HCl-modified H:Si(100)-(2×1) (2.5 added HCl/nm², originally one H per dimer atom), recoil ejection of Cl from the surface, T = 0 K, cell area A = 1.18 nm², outward recoil ⊥ surface, outermost Cl bound to 1 surface Si | r2SCAN molecular dynamics (remark: not checked against measurements) | estimated kinetic energy of outward center-of-mass motion of escaped Cl$_2$(SiH) for a recoil of 5.333 eV: 0.28 eV